Ca2MoCl6 (space group Pmm2) by r²SCAN+rVV10 => magnetic moment per atom 0.00 μ_B/atom
Pb2WO5 (lead tungsten oxide) (space group Cc, #9) by DFT-r2SCAN => magnetic moment per atom 0.00 μ_B/atom